First-principles data

Compound	Space group	Theory	Remark	Formation energy [eV/atom]
InNaRb2ICl3	#6	HSE06	-	-1.60
AuCaSrAs	#216	HSE06	-	-0.99
AuRh2Zr	#123	SCAN	doubtful: it includes the strain energy of another functional's geometry	-0.80
Co2Si2Ge	#164	r2SCAN	-	-0.19